amorphous In2O3, O atom (bonded to 4 In; 3.96 Å from the defect) at an O vacancy holding two H (charge 0; as two H on metals; the missing O was bonded to 4 In; nearest metals In at 2.1 Å, In at 2.2 Å, In at 2.4 Å, In at 2.9 Å and In at 3.9 Å) by LAK on r2SCAN geometries (remark: such values missed their lab check; a learned potential made the glass) => ¹⁷O C_Q 2.01 MHz
amorphous indium gallium oxide with an atomic In:Ga ratio of 1:5, O atom (bonded to 3 Ga; 3.11 Å from the defect) at interstitial H (charge -1; as a hydroxyl; nearest metals Ga at 2.4 Å, Ga at 2.6 Å, Ga at 2.7 Å, Ga at 2.7 Å and Ga at 2.8 Å) by LAK on r2SCAN geometries (remark: such values missed their lab check; a learned potential made the glass; metals trap two of the electrons, and in HSE06 such forms are almost never as stable as charge +1) => ¹⁷O C_Q 5.25 MHz
amorphous In-Zn oxide (In:Zn = 1:5), O atom (bonded to 4 Zn at 1.96 to 2.16 Å), defect-free, quenched sample 4 by DFT (r2SCAN) (remark: such values missed their lab check; a learned potential made the glass) => ¹⁷O C_Q 2.28 MHz, asymmetry parameter of the nuclear quadrupole interaction 0.48
amorphous indium zinc oxide with an atomic In:Zn ratio of 1:2, O atom (bonded to 2 In and 1 Zn; to 2 In and 2 Zn without the defect; 3.93 Å from the defect) at an O vacancy (charge 0; the missing O was bonded to 2 In and 1 Zn; nearest metals Zn at 1.6 Å, In at 1.7 Å, In at 1.8 Å, In at 3.3 Å and Zn at 3.6 Å) by HSE06 on r2SCAN geometries (remark: such values missed their lab check; a learned potential made the glass) => ¹⁷O C_Q 4.34 MHz
amorphous indium gallium zinc oxide with an atomic ratio of In:Ga:Zn = 3:2:1, O atom (bonded to 2 In and 1 Ga; 2.93 Å from the defect) at an O vacancy holding one H (charge -1; as H on metal; the missing O was bonded to 1 In, 1 Ga and 1 Zn; nearest metals In at 1.7 Å, Ga at 1.8 Å, Ga at 2.7 Å, Ga at 3.1 Å and In at 3.7 Å) by DFT (r2SCAN) (remark: such values missed their lab check; a learned potential made the glass; metals trap two of the electrons, and in HSE06 such forms are almost never as stable as charge +1; includes a lasting rearrangement of the glass) => ¹⁷O C_Q 4.14 MHz, asymmetry parameter of the nuclear quadrupole interaction 0.72
amorphous gallium zinc oxide with an atomic Ga:Zn ratio of 2:1, O atom (bonded to 2 Ga and 1 Zn; 2.73 Å from the defect) at an O vacancy holding one H (charge +1; as H on metal; the missing O was bonded to 2 Ga and 1 Zn; nearest metals Ga at 1.8 Å, Zn at 2.1 Å, Ga at 2.7 Å, Ga at 3.6 Å and Ga at 3.6 Å) by DFT (r2SCAN) (remark: such values missed their lab check; a learned potential made the glass) => ¹⁷O C_Q 5.43 MHz, asymmetry parameter of the nuclear quadrupole interaction 0.56
amorphous indium zinc oxide with an atomic In:Zn ratio of 1:1, O atom (bonded to 2 In and 2 Zn; 3.89 Å from the defect) at interstitial H (charge -1; as a hydroxyl; nearest metals Zn at 2.6 Å, Zn at 2.6 Å, In at 2.7 Å, In at 2.7 Å and Zn at 3.0 Å) by HSE06 on r2SCAN geometries (remark: such values missed their lab check; a learned potential made the glass; it may ionize in a larger cell; metals trap two of the electrons, and in HSE06 such forms are almost never as stable as charge +1; includes a lasting rearrangement of the glass; the sign means little, as η is near 1) => ¹⁷O C_Q -2.53 MHz
amorphous indium gallium zinc oxide with an atomic ratio of In:Ga:Zn = 1:1:4, O atom (bonded to 2 In and 2 Zn; 2.48 Å from the defect) at an O vacancy holding one H (charge +1; as H on metal; the missing O was bonded to 2 In and 2 Zn; nearest metals In at 1.9 Å, Zn at 2.0 Å, Zn at 2.2 Å, In at 3.0 Å and Ga at 3.0 Å) by DFT (r2SCAN) (remark: such values missed their lab check; a learned potential made the glass) => ¹⁷O C_Q -2.69 MHz, asymmetry parameter of the nuclear quadrupole interaction 0.78
amorphous In-Ga oxide (In:Ga = 2:1), O atom (bonded to 3 In and 1 Ga; 3.67 Å from the defect) at an O vacancy holding one H (charge +1; as H on metal; the missing O was bonded to 4 In; nearest metals In at 2.2 Å, In at 2.2 Å, In at 2.4 Å, In at 2.6 Å and In at 3.6 Å) by LAK on r2SCAN geometries (remark: such values missed their lab check; a learned potential made the glass) => ¹⁷O C_Q -1.49 MHz
amorphous gallium zinc oxide with an atomic Ga:Zn ratio of 1:5, O atom (bonded to 4 Zn at 1.94 to 2.09 Å), defect-free, quenched sample 3 by DFT (r2SCAN) (remark: such values missed their lab check; a learned potential made the glass) => ¹⁷O C_Q -2.58 MHz, asymmetry parameter of the nuclear quadrupole interaction 0.59
amorphous gallium zinc oxide with an atomic Ga:Zn ratio of 1:2, O atom (bonded to 2 Ga and 2 Zn at 1.86 to 2.17 Å), defect-free, quenched sample 3 by DFT (r2SCAN) (remark: such values missed their lab check; a learned potential made the glass) => ¹⁷O C_Q -3.00 MHz, asymmetry parameter of the nuclear quadrupole interaction 0.84
amorphous indium gallium zinc oxide with an atomic ratio of In:Ga:Zn = 1:3:2, O atom (bonded to 3 Ga and 1 Zn; 2.67 Å from the defect) at interstitial H (charge +1; as a hydroxyl; nearest metals Ga at 2.3 Å, Ga at 2.4 Å, Zn at 2.5 Å, Zn at 2.9 Å and Ga at 3.1 Å) by DFT (r2SCAN) (remark: such values missed their lab check; a learned potential made the glass; includes a lasting rearrangement of the glass) => ¹⁷O C_Q 2.59 MHz, asymmetry parameter of the nuclear quadrupole interaction 0.63
amorphous indium zinc oxide with an atomic In:Zn ratio of 5:1, O atom (bonded to 4 In; to 3 In without the defect; 2.73 Å from the defect) at an O vacancy holding one H (charge -1; as H on metal; the missing O was bonded to 4 In; nearest metals In at 1.7 Å, In at 2.4 Å, In at 2.4 Å, In at 2.8 Å and Zn at 3.4 Å) by HSE06 on r2SCAN geometries (remark: such values missed their lab check; a learned potential made the glass; metals trap two of the electrons, and in HSE06 such forms are almost never as stable as charge +1) => ¹⁷O C_Q -2.18 MHz
amorphous Ga-Zn oxide (Ga:Zn = 5:1), O atom (bonded to 3 Ga; 3.01 Å from the defect) at an O vacancy (charge +2; the missing O was bonded to 3 Ga; nearest metals Ga at 1.8 Å, Ga at 2.4 Å, Ga at 2.6 Å, Ga at 2.9 Å and Ga at 3.3 Å) by HSE06 on r2SCAN geometries (remark: such values missed their lab check; a learned potential made the glass; includes a lasting rearrangement of the glass) => ¹⁷O C_Q 7.09 MHz
a-InGaZnO4, O atom (bonded to 3 In; 2.41 Å from the defect) at interstitial H (charge +1; as a hydroxyl; nearest metals In at 2.5 Å, Zn at 2.5 Å, Zn at 2.5 Å, Ga at 2.8 Å and Zn at 3.1 Å) by HSE06 on r2SCAN geometries (remark: such values missed their lab check; a learned potential made the glass) => ¹⁷O C_Q 5.16 MHz
amorphous indium gallium zinc oxide with an atomic ratio of In:Ga:Zn = 3:1:2, O atom (bonded to 2 In and 2 Zn; 3.07 Å from the defect) at an O vacancy holding two H (charge +2; as one H on metal and a hydroxyl; the missing O was bonded to 1 In and 2 Zn; nearest metals Zn at 1.9 Å, Zn at 2.0 Å, In at 2.1 Å, In at 3.3 Å and Ga at 3.4 Å) by LAK on r2SCAN geometries (remark: such values missed their lab check; a learned potential made the glass) => ¹⁷O C_Q 2.66 MHz
amorphous indium gallium zinc oxide with an atomic ratio of In:Ga:Zn = 1:4:1, O atom (bonded to 2 Ga and 1 Zn; 2.76 Å from the defect) at an O vacancy with one H 3.1 Å away (charge -1; as H on metal; the missing O was bonded to 3 Ga; the metals nearest to the vacant site are Ga at 1.6 Å, Ga at 2.3 Å, Ga at 2.6 Å, Ga at 3.0 Å and Zn at 3.2 Å) by LAK on r2SCAN geometries (remark: such values missed their lab check; a learned potential made the glass; it may ionize in a larger cell; metals trap two of the electrons, and in HSE06 such forms are almost never as stable as charge +1; includes a lasting rearrangement of the glass) => ¹⁷O C_Q -5.37 MHz
amorphous indium gallium oxide with an atomic In:Ga ratio of 1:1, O atom (bonded to 3 In and 1 Ga; 3.51 Å from the defect) at an O vacancy with one H 3.2 Å away (charge -1; as H on metal; the missing O was bonded to 3 In and 1 Ga; the metals nearest to the vacant site are Ga at 1.7 Å, In at 1.8 Å, In at 2.5 Å, Ga at 3.6 Å and Ga at 3.7 Å) by DFT (r2SCAN) (remark: such values missed their lab check; a learned potential made the glass; metals trap two of the electrons, and in HSE06 such forms are almost never as stable as charge +1; the sign means little, as η is near 1) => ¹⁷O C_Q 1.57 MHz, asymmetry parameter of the nuclear quadrupole interaction 0.92
amorphous In-Zn oxide (In:Zn = 2:1), O atom (bonded to 3 In and 1 Zn at 2.03 to 2.20 Å), defect-free, quenched sample 8 by DFT (r2SCAN) (remark: such values missed their lab check; a learned potential made the glass) => ¹⁷O C_Q -2.61 MHz, asymmetry parameter of the nuclear quadrupole interaction 0.56
amorphous gallium zinc oxide with an atomic Ga:Zn ratio of 1:1, O atom (bonded to 2 Ga and 1 Zn; 2.92 Å from the defect) at an O vacancy holding one H (charge +1; as H on metal; the missing O was bonded to 2 Ga and 1 Zn; nearest metals Ga at 1.8 Å, Zn at 2.0 Å, Ga at 2.8 Å, Ga at 3.5 Å and Ga at 3.6 Å) by DFT (r2SCAN) (remark: such values missed their lab check; a learned potential made the glass) => ¹⁷O C_Q 5.73 MHz, asymmetry parameter of the nuclear quadrupole interaction 0.34
amorphous In-Ga oxide (In:Ga = 1:2), O atom (of a hydroxyl; neighbours Ga at 1.87 Å (which has 4 O), Ga at 1.88 Å (4 O); H at 1.089 Å; 1.09 Å from the defect) at interstitial H (charge -1; as a hydroxyl; nearest metals Ga at 2.4 Å, Ga at 2.4 Å, Ga at 2.5 Å, Ga at 2.7 Å and In at 2.9 Å) by LAK on r2SCAN geometries (remark: such values missed their lab check; a learned potential made the glass; metals trap two of the electrons, and in HSE06 such forms are almost never as stable as charge +1; includes a lasting rearrangement of the glass) => ¹⁷O C_Q 5.27 MHz, asymmetry parameter of the nuclear quadrupole interaction 0.09
amorphous indium gallium zinc oxide with an atomic ratio of In:Ga:Zn = 2:1:3, O atom (bonded to 1 In, 1 Ga and 1 Zn at 1.87 to 2.06 Å), defect-free, quenched sample 4 by HSE06 on r2SCAN geometries (remark: such values missed their lab check; a learned potential made the glass) => ¹⁷O C_Q 6.36 MHz
amorphous indium gallium zinc oxide with an atomic ratio of In:Ga:Zn = 5:1:3, O atom (bonded to 4 In; 3.57 Å from the defect) at an O vacancy holding one H (charge -1; as H on metal; the missing O was bonded to 3 In and 1 Zn; nearest metals In at 2.0 Å, In at 2.0 Å, Zn at 2.3 Å, In at 2.5 Å and In at 3.7 Å) by LAK on r2SCAN geometries (remark: such values missed their lab check; a learned potential made the glass; it may ionize in a larger cell; metals trap two of the electrons, and in HSE06 such forms are almost never as stable as charge +1) => ¹⁷O C_Q 3.06 MHz
amorphous indium gallium zinc oxide with an atomic ratio of In:Ga:Zn = 1:1:2, O atom (bonded to 3 In and 1 Zn; 3.74 Å from the defect) at interstitial H (charge -1; as a hydroxyl; nearest metals Ga at 2.3 Å, Ga at 2.4 Å, In at 2.8 Å, In at 2.8 Å and Zn at 2.9 Å) by LAK on r2SCAN geometries (remark: such values missed their lab check; a learned potential made the glass; it may ionize in a larger cell; metals trap two of the electrons, and in HSE06 such forms are almost never as stable as charge +1; includes a lasting rearrangement of the glass; the sign means little, as η is near 1) => ¹⁷O C_Q -2.34 MHz
amorphous indium gallium zinc oxide with an atomic ratio of In:Ga:Zn = 2:3:1, O atom (bonded to 2 In and 1 Ga at 1.93 to 2.12 Å), defect-free, quenched sample 6 by DFT (r2SCAN) (remark: such values missed their lab check; a learned potential made the glass) => ¹⁷O C_Q 3.24 MHz, asymmetry parameter of the nuclear quadrupole interaction 0.67
amorphous indium gallium zinc oxide with an atomic ratio of In:Ga:Zn = 5:1:6, O atom (bonded to 1 In, 1 Ga and 2 Zn; 3.52 Å from the defect) at interstitial H (charge -1; as a hydroxyl; nearest metals In at 2.7 Å, Zn at 2.7 Å, Ga at 2.8 Å, Zn at 2.8 Å and Zn at 3.3 Å) by LAK on r2SCAN geometries (remark: such values missed their lab check; a learned potential made the glass; it may ionize in a larger cell; metals trap two of the electrons, and in HSE06 such forms are almost never as stable as charge +1) => ¹⁷O C_Q -1.96 MHz
amorphous In-Zn oxide (In:Zn = 1:3), O atom (bonded to 3 Zn; to 4 Zn without the defect; 2.07 Å from the defect) at an O vacancy (charge +2; the missing O was bonded to 4 Zn; nearest metals Zn at 1.8 Å, Zn at 1.9 Å, Zn at 2.0 Å, Zn at 2.1 Å and Zn at 3.0 Å) by DFT (r2SCAN) (remark: such values missed their lab check; a learned potential made the glass) => ¹⁷O C_Q 3.65 MHz, asymmetry parameter of the nuclear quadrupole interaction 0.82
amorphous In-Ga-Zn oxide (In:Ga:Zn = 3:1:1), O atom (bonded to 2 In and 1 Zn; 1.93 Å from the defect) at an O vacancy holding two H (charge +2; as one H on metal and a hydroxyl; the missing O was bonded to 2 In and 1 Ga; nearest metals Ga at 1.7 Å, In at 2.3 Å, In at 2.9 Å, In at 3.3 Å and Zn at 3.4 Å) by DFT (r2SCAN) (remark: such values missed their lab check; a learned potential made the glass; includes a lasting rearrangement of the glass) => ¹⁷O C_Q -4.91 MHz, asymmetry parameter of the nuclear quadrupole interaction 0.82
amorphous indium gallium oxide with an atomic In:Ga ratio of 3:1, O atom (bonded to 3 In and 1 Ga at 1.98 to 2.37 Å), defect-free, quenched sample 6 by DFT (r2SCAN) (remark: such values missed their lab check; a learned potential made the glass; the sign means little, as η is near 1) => ¹⁷O C_Q -2.35 MHz, asymmetry parameter of the nuclear quadrupole interaction 0.99
amorphous indium gallium zinc oxide with an atomic ratio of In:Ga:Zn = 1:3:6, O atom (bonded to 1 Ga and 2 Zn at 1.82 to 1.93 Å), defect-free, quenched sample 6 by HSE06 on r2SCAN geometries (remark: such values missed their lab check; a learned potential made the glass) => ¹⁷O C_Q 5.00 MHz